r2SCAN meta-GGA run on BaLaTa2N5 (space group P4/mmm, no. 123) finished: energy of formation = -1.47 eV/atom